Compound	Symmetry	Case	Theory	Remark	Result
In2Te	P-3m1, #164	Bi replacing Te, on 1 of 9 sublattice sites	HSE06 hybrid DFT	doubtful	DOS near E_F (about ±0.4 eV) 0.240 states/eV per atom
Fe3Ni4PdPt4	Pm, #6	-	r2SCAN meta-GGA	-	lattice parameter a 5.253 Å; b-axis lattice constant 3.800 Å; unit cell dimension c 8.204 Å
CCrNNb	R3m, #160	(11-20) slab, film thickness 7.6 Å	DFT (PBEsol)	-	avg. NN distance r_NN 1.920 Å; geometric slab thickness excluding atomic radii 6.169 Å; shortest interatomic contact 1.762 Å
rutile GeO2	-	Pd replacing Ge, on 1 of 16 sublattice sites	optB88-vdW	doubtful: it includes the strain energy of another functional's geometry	substitutional energy 3.83 eV
Au2PdSn6	C2/m, #12	(100) slab, film thickness 20.2 Å	vdW-DF-cx	-	calculated band gap 0.00 eV
Ba2Pt2Al	R-3m	(10-10) surface, 5.0 Å film	r2SCAN meta-GGA	doubtful: it includes the strain energy of another functional's geometry	surface energy γ 0.78 J/m2
RbPb2Br5	I4/mcm	neutral F interstitial, 32-atom cell, from the pure elements	r2SCAN+rVV10	doubtful: this method may have relaxed the cell to another structure than the given one	defect formation enthalpy ΔH_f -0.74 eV
Ag2CuInO8P2	C2/m, #12	-	HSE06 hybrid DFT	doubtful: the cell and its end members may not have kept one structure	alloy formation enthalpy from the C2/m parent compounds Ag3InP2O8 and Cu3InP2O8 -22.17 meV per atom
InSn3Ti12	Pmmm, #47	neutral Ti vacancy defect (site 1 of 5), supercell of 32 atoms	r2SCAN meta-GGA	-	avg. 1NN radial relaxation around the defect (+ outward, − inward) 0.009 Å; maximum change in position of a host atom 0.209 Å
La4PoTe3	Pm-3m, #221	-	vdW-DF2	-	DOS near E_F (about ±0.4 eV) 1.029 states/eV per atom
BaLa2O2	I4/mmm, #139	-	SevenNet-0 (machine-learned potential)	-	volume 31.8 Å^3/atom
MnIrCoAl	F-43m	neutral Al vacancy, 32-atom cell, from the pure elements	DFT (PBEsol)	-	defect formation enthalpy ΔH_f 4.10 eV